DFT results

DFT (PBE) gives LiSc4Si3 in P-31m, trigonal a theoretical density of 2.94 g/cm³, an energy above the convex hull of competing phases of 80 meV atom⁻¹, an atomization energy per atom of 4.60 eV per atom and a density of states at the Fermi level of 0.59 per eV per atom.
r2SCAN meta-GGA gives LaPO4 in I-42m a theoretical density of 4.74 g/cm³, an energy above the convex hull of competing phases of 55 meV atom⁻¹ and an atomization energy per atom of 6.36 eV per atom. In experiments on LaPO4 (monazite, P21/c), the density is 5.08 g/cm³ (calculated from cell).
r2SCAN meta-GGA predicts that AgSbF8 in C2/m, monoclinic has a theoretical density of 4.39 g/cm³, an energy above the convex hull of competing phases of 30 meV atom⁻¹ and an atomization energy per atom of 3.12 eV per atom.
r2SCAN meta-GGA predicts that CaZn2Ge2 in I4/mmm has a theoretical density of 5.47 g/cm³, an energy above the convex hull of competing phases of 18 meV atom⁻¹, an atomization energy per atom of 2.93 eV per atom and a density of states at the Fermi level of 0.21 per eV per atom.